{"formula": "Co3Pt2", "sg": "C2/m", "xc": "DFT (PBEsol)", "crystal density [g/cc]": 15.13, "mean nearest-neighbor separation [angstrom]": 2.526, "cell length a [angstrom]": 8.201, "b [angstrom]": 3.680, "unit-cell edge length c [angstrom]": 5.775, "conventional unit-cell parameter β [degrees]": 134.4}
{"formula": "PdPtFe2", "sg": "P4/mmm", "xc": "DFT (PBE)", "crystal density [g/cc]": 12.33, "mean nearest-neighbor separation [angstrom]": 2.688}
{"formula": "BiNaTeSe", "sg": "P3m1", "case": "ordering with P3m1 symmetry, 17% of pairs unlike", "xc": "DFT (PBE)", "crystal density [g/cc]": 4.753, "mean nearest-neighbor separation [angstrom]": 2.875, "cell length a [angstrom]": 5.186, "unit-cell edge length c [angstrom]": 26.31}
{"formula": "Sc2GeSiO7", "sg": "C2/m", "case": "ordering with C2/m symmetry, 0% of pairs unlike", "xc": "DFT (PBEsol)", "crystal density [g/cc]": 3.820, "mean nearest-neighbor separation [angstrom]": 1.758, "cell length a [angstrom]": 10.38, "b [angstrom]": 8.601, "unit-cell edge length c [angstrom]": 6.519, "conventional unit-cell parameter β [degrees]": 115.3}
{"formula": "ordered GaSe0.5S0.5", "sg": "P-6m2", "xc": "rev-vdW-DF2", "crystal density [g/cc]": 4.459, "mean nearest-neighbor separation [angstrom]": 2.413, "cell length a [angstrom]": 3.695, "unit-cell edge length c [angstrom]": 15.78, "Ga-site bond length averaged over the 4 nearest neighbours [angstrom]": 2.425}
{"formula": "AlCoIrTa", "sg": "P4mm", "xc": "DFT (PBEsol)", "crystal density [g/cc]": 14.08, "mean nearest-neighbor separation [angstrom]": 2.544, "cell length a [angstrom]": 2.845, "unit-cell edge length c [angstrom]": 6.688, "Ir-site bond length averaged over the 14 nearest neighbours [angstrom]": 2.821}
{"formula": "YFO (YFeO3)", "sg": "P63/mmc", "case": "magnetic moments reversed on every other (0001) plane", "xc": "DFT (r2SCAN)", "crystal density [g/cc]": 5.064, "mean nearest-neighbor separation [angstrom]": 2.014, "experiment": "YFeO3 (perovskite, Pnma): density = 5.667 g/cm³ (from unit-cell volume)"}
{"formula": "ordered Ga0.75Al0.25", "sg": "P4/mmm", "xc": "DFT (PBE)", "crystal density [g/cc]": 5.415, "mean nearest-neighbor separation [angstrom]": 2.905, "cell length a [angstrom]": 2.985, "unit-cell edge length c [angstrom]": 8.126, "Ga-site bond length averaged over the 12 nearest neighbours [angstrom]": 2.959}